{"compound": "tungsten molybdenum aluminum nitride W₂Mo₃AlN₆", "space_group": "P3m1", "system": "neutral W vacancy (site 2 of 2), 48 atoms per supercell", "method": "r2SCAN-L", "density of states N(E) averaged over approximately EF ± 0.4 eV [states/eV per atom]": 0.525}
{"compound": "Mo2Si3C5", "space_group": "Cm", "system": "neutral H interstitial, 30-atom cell", "method": "r2SCAN meta-GGA", "remark": "doubtful: the average over energy may be far from the value at the Fermi level itself, and can even change the other way", "density of states N(E) averaged over approximately EF ± 0.4 eV [states/eV per atom]": 0.311}
{"compound": "VPt₃ intermetallic", "space_group": "Pm-3m", "system": "substitutional As on the vanadium site, 25% As-doped", "method": "DFT (PBEsol)", "density of states N(E) averaged over approximately EF ± 0.4 eV [states/eV per atom]": 1.060, "DOS spin polarization near EF [%]": 40.20, "total magnetic moment per cell [μB]": 3.495, "max. atomic spin moment ms [μB]": 1.118}
{"compound": "Ta4ZnGaC2", "space_group": "P-6m2", "method": "DFT-LDA", "density of states N(E) averaged over approximately EF ± 0.4 eV [states/eV per atom]": 0.373}
{"compound": "Sc₃VRu₄ intermetallic", "space_group": "P4/mmm", "system": "substitutional Mg on the Sc site (14-fold site), 1 of 12 replaced", "method": "optB88-vdW", "density of states N(E) averaged over approximately EF ± 0.4 eV [states/eV per atom]": 0.645}
{"compound": "TiCoPdGa intermetallic", "space_group": "F-43m", "system": "substitutional Fe on the Co site, 1 of 8 replaced", "method": "DFT (PBEsol)", "remark": "doubtful", "density of states N(E) averaged over approximately EF ± 0.4 eV [states/eV per atom]": 0.777, "DOS spin polarization near EF [%]": -8.76, "total magnetic moment per cell [μB]": 2.358, "max. atomic spin moment ms [μB]": 1.532}
{"compound": "B₆N₃P₂As", "space_group": "P3m1", "system": "neutral As vacancy, 48 atoms per supercell", "method": "v2-sregTM", "density of states N(E) averaged over approximately EF ± 0.4 eV [states/eV per atom]": 0.081}
{"compound": "yttrium iridium palladium carbide Y₂IrPdC", "space_group": "P4/mmm", "system": "substitutional Lu on the Y site, 1 of 12 replaced", "method": "mBEEF", "density of states N(E) averaged over approximately EF ± 0.4 eV [states/eV per atom]": 0.393}